Computed values

gaseous MnCp(CO)(NCMe)⁺ (sextet, cation of: (acetonitrile)(carbonyl)(cyclopentadienyl)manganese) was studied in ωB97X-D3(BJ) (remark: a ground state's spin is unsure), where its minimum Mn–C distance between central atom and ligand equals 2.306 angstrom, its longest Mn–C distance from the central atom to a ligand equals 2.434 angstrom, its internuclear separation R(Mn–N) equals 2.099 angstrom, its C–Mn–Cp(centroid) angle equals 117 degrees, its ∠C–Mn–N equals 95 degrees and its ∠Cp–Mn–N equals 149 degrees.